First-principles data

S substituting for Ni at the coincidence interface of NiAl(110) with Si-terminated 3C-SiC(111), one solute atom per 1.16 nm², matched at 10:14 surface cells, rotated by 10.9°, SiC strained by 1.4% and -0.6% by RPBE (remark: not checked against measurements; an idealized interface, with no sites tried inside the SiC) => lowest segregation energy, referenced to a substitutional site in bulk NiAl (negative values favour segregation) -2.16 eV
amorphous ZrO2, reaction Zr-O + H2 → Zr-H + H-O of one molecule with one Zr-O bond, at one 2.16 Å bond picked for a low product, with the attacked Zr bonded to 6 O, and the leaving O to 3 Zr at angles of 101° and 102° to the bond by transition-state theory on r²SCAN+rVV10 (remark: not checked against measurements; a learned potential made the glass; other bonds change too; the attacked bond doesn't fully break; no tunnelling or back reaction) => log10(A/s⁻¹) at 25 °C (ZPE term included in A) 13.0, log10(A/s⁻¹) at 400 °C (ZPE term included in A) 12.9, log10(A/s⁻¹) at 900 °C (ZPE term included in A) 12.7